Simulation summary

h-BN [P63/mmc], C on B's site next to Mg on B's site, at the measured lattice, charge +1, spin 1/2, about C1 symmetry by r²SCAN on HSE06 geometries => net spin magnetization summed over all B sites 0.02 electrons, net spin magnetization summed over all C sites 0.00 electrons, net spin magnetization summed over all Mg sites 0.00 electrons, net spin magnetization summed over all N sites 0.98 electrons
OsAl [Pm-3m], Fe migration by the vacancy mechanism, on Al's site, paired with a vacancy of Al by PBEsol on r²SCAN geometries (remark: not checked against measurements; activation energies built on it missed their lab check) => barrier to long-range 3D migration 4.28 eV, highest saddle-point energy for solute jumps, relative to the most stable solute–vacancy pair 4.83 eV
non-crystalline Ga-Zn oxide of metal composition Ga:Zn = 5:1, Zn atom (bonded to 5 O; to 4 O without the defect; 3.19 Å from the defect) at interstitial H (charge -1; as a hydroxyl; nearest metals Ga at 2.3 Å, Zn at 2.4 Å, Ga at 2.6 Å, Ga at 3.1 Å and Zn at 3.2 Å) by HSE06 on r²SCAN geometries (remark: such values missed their lab check; a learned potential made the glass; metals trap two of the electrons) => ⁶⁷Zn quadrupole coupling C_Q (eQV_zz/h) 13.8 MHz
reaction AlCpCl2* → AlCl2* + (Cp)* on Al-terminated D023-ZrAl3(110) by r²SCAN+rVV10//rev-vdW-DF2 (remark: this method puts whole depositions too far uphill) => reaction energy relative to isolated adsorbed species, without coadsorbate interactions 0.19 eV
amorphous HfO2 with 6.7 OH per nm², etch step *Hf + *OH + HCl(g) → *Hf-Cl + H2O(g) (HCl turning OH into H2O), 1.19 nm² cell by ωB97M-V//r²SCAN+rVV10 (remark: not checked against measurements; a barrierless path may exist; a higher saddle may lie on the way; a lower path may exist; one patch of a glass that a learned potential made; the saddle covers only a later part of the step) => forward activation energy, relative to the initial state (IS) 0.00 eV, transition state energy with respect to the separated reactants -0.40 eV
non-crystalline In-Zn oxide of metal composition In:Zn = 5:1, In atom (bonded to 6 O; 2.52 Å from the defect) at interstitial H (charge -1; as a hydroxyl; nearest metals Zn at 2.4 Å, Zn at 2.4 Å, Zn at 2.5 Å, In at 2.5 Å and In at 3.1 Å) by HSE06 on r²SCAN geometries (remark: such values missed their lab check, which had only other elements; a learned potential made the glass; metals trap two of the electrons, and in HSE06 such forms are almost never as stable as charge +1; includes a lasting rearrangement of the glass) => ¹¹⁵In C_Q -159 MHz
the aqueous cleavage of the Ga-N bond of Ga(OH)2(H2O)-NHGa(OH)2(H2O) (a cluster model of GaN) by oxalic acid, 3 further explicit waters, etchant at 1 mol/L, a path on which the metal first binds the new group by PBE0-D3(BJ)/SMD//B3LYP-D4 (remark: this method missed its lab check; the change with temperature is unreliable; rough, as its top isn't a saddle; the metal has fewer neighbors than in many solids, so may react far more easily than its film; the metal may hold too few waters; ωB97M-V's barriers on metals are below measured ones; forms with a further bridge, which can be much lower, were left out) => lg(k/s⁻¹) per bond from Eyring theory at 80 °C and c(etchant) = 1 mol/L 1.7
bare RuAl (110) substrate, C atom (bonded to 2 H and 2 C; one of 2 alike) of intact adsorbed (benzene)(1,3-cyclohexadiene)ruthenium, surface coverage 1.00 nm⁻² by PBEsol ΔSCF on r²SCAN+rVV10 geometries (remark: not checked against measurements; partly dissociated, with a bond stretched by over 18%; at best metastable, as a reacted form is lower) => core-level C 1s binding-energy shift (relative to C bonded to 2 H and 2 C in gaseous Ru(C6H6)(chd), after adding the adsorbate-free surface's work function) -0.59 eV
(0001) plane of low quartz (α-SiO$_2$) with a silanol number of 9.7 OH/nm² (all geminal), ordered monolayer of the aminosilane C11H19NSi (O-H* + R-SiMe2(NMe2) → O-SiMe2R* + HNMe2, R = benzyl), 3.25 molecules/nm², 2 per cell by rev-vdW-DF2 (remark: this kind of calculation missed its lab check) => adlayer thickness from the outermost atom of the uncoated surface to that of the adsorbates, disregarding hydrogen 6.6 Å
a 2-atom Nb cluster on monolayer WS2, lowest form found, unreacted with the surface by DFT-PBEsol (remark: the same calculation in r2SCAN+rVV10 missed its lab check; the program warned about an electronic state) => binding energy per atom relative to free atoms (positive = bound) 4.12 eV
gaseous GeF3(OH), name: trifluoro(hydroxy)germane by binary-encounter-Bethe (BEB) theory on G0W0 levels//ωB97X-D3(BJ) (remark: this method missed its lab check) => peak total electron-impact ionisation cross-section 7.72 Å²
reaction AlH3(N(CH3)3)* → AlH3* + N(CH3)3* on Al/Sc-terminated Al3Sc(111) precovered with 2.5 acac per nm², 2.03 nm² cell, acac: acetylacetonate by optB88-vdW//rev-vdW-DF2 (remark: the same calculation in rev-vdW-DF2 missed its lab check on clean surfaces' barriers; the barrier may be too high, as the path starts above the reactants' lowest state; the clean surface's cell may differ in width) => difference in gas-referenced transition-state energy between the covered and clean surfaces (covered − clean) 1.26 eV
amorphous Ga2O3, Ga atom (with a share of the trapped electrons; neighbours O at 1.90, 1.94 and 2.01 Å; H at 2.07 Å; nearest metal Ga at 2.49 Å; 1.44 Å from the defect) at an O vacancy holding one H (charge -1; as H on metal; the missing O was bonded to 3 Ga; nearest metals Ga at 1.4 Å, Ga at 1.7 Å, Ga at 2.1 Å, Ga at 3.1 Å and Ga at 3.5 Å) by DFT-r2SCAN (remark: not checked against measurements; a learned potential made the glass; metals trap two of the electrons; without the cell's charged background, about 0.2 eV higher per unit of positive charge; with the core hole its sign may differ) => initial-state ΔBE(Ga 1s) vs. the Ga mean in the defect-free film -0.36 eV, Ga 1s binding energy shift without final-state effects, relative to the same atom in the absence of the defect -0.26 eV
fluorite CeO$_2$, interstitial P atom by DFT-r2SCAN (remark: this charge state isn't settled) => net atomic charge of P from Bader analysis, defect charge state +5 3.87 e, net atomic charge of P from Bader analysis, defect charge state +1 1.60 e, net atomic charge of P from Bader analysis, defect charge state -1 0.82 e
W [Pm-3n], A15 structure, in shear on (011) along [100], other stresses relaxed by DFT-r2SCAN => shortest W–W bond length at peak stress among bonds present in the unstrained crystal 2.56 Å, maximum W-W distance at maximum stress among pairs that are neighbors at zero strain 3.06 Å
non-crystalline In-Ga oxide of metal composition In:Ga = 1:5, Ga atom (neighbours O at 1.85, 1.89, 1.93, 1.97 and 2.00 Å; nearest metal Ga at 2.91 Å), defect-free, melt-quenched sample 8 by HSE06 ΔSCF on r²SCAN geometries (remark: not checked against measurements; a learned potential made the glass) => gallium 2p core-level binding energy minus its mean value in the film without defects -0.02 eV
gaseous W(O)Et4, name: tetraethyloxotungsten by binary-encounter-Bethe (BEB) theory on Hartree-Fock orbitals with an ωB97M-V threshold (remark: not checked against measurements) => electron-impact total ionization cross section (TICS) at 70 eV 27.9 Å², electron-impact total ionization cross section (TICS) at 100 eV 27.3 Å², electron-impact total ionization cross section (TICS) at 200 eV 21.8 Å², electron-impact total ionization cross section (TICS) at 500 eV 12.9 Å², electron-impact total ionization cross section (TICS) at 1000 eV 7.81 Å²
one Ag interstitial in hydrogenated amorphous silicon carbide, a-SiC:H, at 42% H, total charge -1, E$_F$ halfway between the band edges, sample mean over cells with the metal at each cell's lowest-energy site by HSE06 on r²SCAN geometries (remark: not checked against measurements; the glass is a bond-switching model) => insertion energy relative to an isolated Ag atom -0.17 eV
bulk AlSb (F-43m) in which 3.12% of the aluminum sites are occupied by germanium (impurity density 5.4×10²⁰ cm⁻³), neutral dopant repeated periodically, cell clamped at the dopant-free r2SCAN+rVV10 lattice, SO coupling ignored by TASK on r²SCAN geometries (remark: not checked against measurements) => calculated mean in-gap impurity-band position ⟨E$_{IB}$⟩ − E$_{VBM}$ (majority spin) 1.35 eV, calculated offset from the valence band maximum to the bottom of the majority-spin in-gap dopant band 1.02 eV, calculated in-gap IB maximum, E$_{max}$ − E$_v$ (majority spin) 1.44 eV, fractional occupancy f of the majority-spin impurity band within the gap 94 %, Ge character of the majority-spin in-gap impurity band 21 %, weight of the majority-spin in-gap impurity band on the neighbors of Ge 53 %
single H_ad on clean NiSi(010) (standard Pnma setting, b shorter than a and c) by r²SCAN+rVV10 (remark: not checked against measurements; probably depends on the cell's size; the thin slab distorts; the surface is metastable, as it has a lower form) => adatom adsorption energy, E$_{ads}$ = E(slab+atom) − E(slab) − E(atom) -2.982 eV
non-crystalline In–Ga–Zn oxide with [In]:[Ga]:[Zn] = 5:1:3, O atom (bonded to 2 In and 2 Zn at 2.02 to 2.27 Å), defect-free, melt-quenched sample 6 by LAK on r²SCAN geometries (remark: such values missed their lab check; a learned potential made the glass) => ¹⁷O quadrupole coupling constant (C_Q) 3.04 MHz
a shorted capacitor of polar (Pca21) Hf0.5Zr0.5O2 (001) between Mo(110) electrodes, 8 cation planes thick, ordered alloy, bcc Mo strained to fit the film, abrupt single-domain model, polarization counted from cubic fluorite, with 1/2 F added for each outermost cation at its top interface, polarized toward the top interface by TASK on r²SCAN+rVV10 geometries (remark: not checked against measurements) => internal electric field along the film normal (positive along the polarization) 1.6 MV/cm
amorphous In$_2$O$_3$, H atom (neighbours In at 1.87 Å (which has 5 O); nearest O at 2.53 and 2.64 Å) at an O vacancy with one H 2.6 Å away (charge -1; as H on metal; the missing O was bonded to 4 In; the metals nearest to the vacant site are In at 1.8 Å, In at 2.1 Å, In at 2.3 Å, In at 3.0 Å and In at 3.9 Å) by DFT-r2SCAN (remark: such values missed their lab check, which had only other elements; a learned potential made the glass; it may ionize in a larger cell; metals trap two of the electrons, and in HSE06 such forms are almost never as stable as charge +1) => C_Q (e²qQ/h) of ²H 0.039 MHz, asymmetry parameter η of the electric field gradient tensor 0.21
bulk BP (F-43m) in which 1.56% of the phosphorus sites are occupied by silicon (impurity density 6.7×10²⁰ cm⁻³), neutral dopants on a regular lattice, r2SCAN cell of the dopant-free crystal, SOC off by TASK on r²SCAN geometries (remark: not checked against measurements) => ε$_v$ − ε$_F$ for the undoped host with a jellium background at matched hole concentration 0.260 eV